## Li₂MnCl₄ (Fmmm), +1.5% biaxial strain parallel to (001)
PBE results
maximum first-shell bond length around lithium: 2.612 Å
lattice strain Δd/d_0 of the (001) planes: -1.380 %

## Li₇Pb₂ (Cmmm), +0.75% axial strain in the [100] direction
r2SCAN results
maximum first-shell bond length around lithium: 3.510 Å

## LiBi2NbO6 (Pm), +1% biaxial strain in the (010) plane
PBEsol results
maximum first-shell bond length around lithium: 2.146 Å
lattice strain Δd/d_0 of the (010) planes: -0.810 %

## LiZn₂O₃ (C2/c), -1.6% axial strain in the [010] direction
r2SCAN results
maximum first-shell bond length around lithium: 2.179 Å

## LiAgSe (P21), +1.5% biaxial strain in the (001) plane
PBEsol results
maximum first-shell bond length around lithium: 3.455 Å
lattice strain Δd/d_0 of the (001) planes: -1.469 %